Calculated properties

Compound, Case, Functional, Remark, top of the ALD temperature window over a 50 to 400 °C sweep [°C]
thermal atomic layer deposition of W on W(110) using WH2Cp2 followed by N2O, "doses: 10 Pa for 2 s then 100 Pa for 10 s, with 5 s purges", a mean-field microkinetic model on r2SCAN+rVV10//rev-vdW-DF2 (worse than guessing on published processes), "this model missed its lab check; the precursor already loosens a ligand as it lands; the model has no sink for the precursor's carbon, so any that stays limits growth; no sign that the precursor is stable; saturation is unsure, as dense layers rebuild the surface", 400